MnAgIn2Te4 (I-42m) by DFT-HSE06 → average DOS within approximately ±0.2 eV of the Fermi level 0.306 states/eV per atom, spin polarization near the Fermi level -64.15 %, largest local spin magnetic moment μ_spin 4.393 Bohr magnetons
CoPd3Ni4 (P4/mmm) by EAM (force field) (remark: without LO-TO splitting) → highest-frequency Γ mode without LO–TO splitting 280 1/cm
Ca4ZnO5 (I4) by DFT-r2SCAN → cell volume per atom 13.1 Å^3/atom
Sc2Zr2Se3S3 (Pm) by DFT-PBEsol → shear modulus (VRH average) 36.85 GPa, polycrystalline Young's modulus (Hill) 87.39 GPa, polycrystalline Poisson's ratio ν (Hill average) 0.186, speed of sound (longitudinal, polycrystalline) 4.584 km s⁻¹, speed of sound (shear waves, polycrystal) 2.848 km s⁻¹, Debye temperature from elastic constants 332.9 K